DFT results

TaPd2Cu in P4/mmm, (110) surface, 4.0 Å film by DFT-LDA => work function 4.86 eV
TaNb2Mo3 in Amm2, (010) surface, 6.4 Å film by HSEsol => work function 3.72 eV